Calculations on a near-interface hydrogen interstitial in a-HfO₂/ML-WSe₂ (depth of 6.7 Å in amorphous HfO₂ from interface 2, 1 O neighbor(s) in charge state +1, 2 Hf neighbor(s) in charge state -1) with HISS (remark: one site in one model; shallow levels aren't counted) yield a stable charge with the Fermi level at the VBM of monolayer WSe2 of 1 e and a stable charge with the Fermi level at the CBM of monolayer WSe2 of -1 e.